Simulation summary

1. filled skutterudite LaFe4P12, +1.5% biaxial strain in the (001) plane: rev-vdW-DF2 (remark: doubtful) density of electronic states g(E) within roughly 0.4 eV on either side of the Fermi level 0.298 states/eV per atom
2. tetragonal Fe2Ni3Zn [P4/mmm]: vdW-DF2 density of electronic states g(E) within roughly 0.4 eV on either side of the Fermi level 0.636 states/eV per atom, spin polarization near E_F -39.42 %, maximum local spin moment 2.596 μ_B
3. VNbO4 [P21], +1% uniaxial strain along [100]: PBEsol density of electronic states g(E) within roughly 0.4 eV on either side of the Fermi level 0.441 states/eV per atom, spin polarization near E_F 71.69 %, maximum local spin moment 1.623 μ_B, total energy per atom referenced to zero strain 0.508 meV atom⁻¹, uniaxial stress (tension positive) 1.764 GPa
4. orthorhombic LiNb2O5 [Pmmn]: r²SCAN+rVV10 density of electronic states g(E) within roughly 0.4 eV on either side of the Fermi level 0.105 states/eV per atom
5. Ag11CuSn4 [Pmm2], -2.4% biaxial strain in the (001) plane: LDA (remark: doubtful: the k-mesh, or the interpolation on it, may be too coarse) density of electronic states g(E) within roughly 0.4 eV on either side of the Fermi level 0.270 states/eV per atom
6. rhombohedral SrSiSb [R3], at 1 GPa: PBE density of electronic states g(E) within roughly 0.4 eV on either side of the Fermi level 0.427 states/eV per atom
7. CoNi3Si8 [Pm-3m], -0.8% biaxial strain in the (110) plane: MS2 (remark: doubtful) density of electronic states g(E) within roughly 0.4 eV on either side of the Fermi level 0.147 states/eV per atom
8. hexagonal HfZrVRe3 [P6_3mc]: PBE density of electronic states g(E) within roughly 0.4 eV on either side of the Fermi level 0.789 states/eV per atom